Computed values

crystal; symmetry; system; method; remark; result
AlCr5Se8; F-43m, #216; -; r2SCAN; -; V/N 21.3 Å^3/atom
Co7NiSi16; Fm-3m, #225; -; r2SCAN; -; "F_vib including zero-point energy at 50 K 55 meV per atom; F_vib including zero-point energy at 100 K 54 meV per atom; F_vib including zero-point energy at 200 K 46 meV per atom; F_vib including zero-point energy at 298 K 30 meV per atom; F_vib including zero-point energy at 600 K -59 meV per atom; F_vib including zero-point energy at 1000 K -234 meV per atom"
BaBr2·2H2O; C2/c; -; r2SCAN; -; "phonon cut-off frequency ν_max 3591 1/cm; highest long-wavelength LO phonon frequency ω_LO 3591 1/cm; average phonon frequency 843 1/cm; Debye temperature θ_D from the average phonon frequency 1617 K; largest frequency gap in the phonon band structure 1865 1/cm; E_ZPE 156.8 meV per atom"
Sr(BrO3)2·H2O; C2/c, #15; -; r2SCAN; without LO-TO splitting; maximum zone-center phonon frequency (no LO-TO splitting) 3641 1/cm
PtSi3P2; P1; at 300 K; r2SCAN; -; "cubic-to-harmonic force ratio in percent at classical thermal displacements 13; 4ph percentage of the scattering rate of heat-carrying modes 2; wave-like tunneling share of κ_L in percent 0.00"
CuNiF2; R-3m, #166; -; r²SCAN+U+rVV10; has imaginary modes; frequency of the most unstable phonon mode -82 1/cm
KAl(BH4)4; Fddd; -; HSE06; -; "electronic contribution to the dielectric constant 2.33; index of refraction 1.52; linear birefringence 0.069; R (below E_g) 0.043; electronic dipole polarizability 15.8 Å³ per formula unit"
chalcopyrite InAlAs2; I-42d; -; HSE06 + SOC; -; 900 K intrinsic carrier concentration 8.3e+14 per cm³
P2Te2O9; Cc; -; r2SCAN; -; specific heat c at T = 300 K 0.481 J/(g K)
K4CdV5O15Cl; P4, #75; -; r2SCAN; without LO-TO splitting; maximum zone-center phonon frequency (no LO-TO splitting) 1037 1/cm
LuOI; P4/nmm, #129; -; r²SCAN+rVV10; without LO-TO splitting; maximum zone-center phonon frequency (no LO-TO splitting) 549 1/cm
La2RhIrB2N2; P-4m2, #115; -; r2SCAN; -; "ρ (I ∥ a) at 300 K 18 μΩ cm; resistivity parallel to c at 300 K 21 μΩ cm"